Computed values

[PBEsol] (101̄0)-oriented trigonal Sr₂CdO₃ surface (P3̄m1), 12.3 Å film: ionization potential = 4.0 eV
[HSE06] (100)-oriented orthorhombic ScAgSe₂ surface (P2₁2₁2₁), 9.9 Å film: ionization potential = 5.8 eV
[LDA] (112̄0)-oriented rhombohedral Ca₂NBr surface (R3̄m), 5.5 Å film: ionization potential = 3.2 eV
[r2SCAN+D3(BJ)] monoclinic TiSn₂Se₆ (C2/m), freestanding sheet, 2 layers: ionization potential = 6.0 eV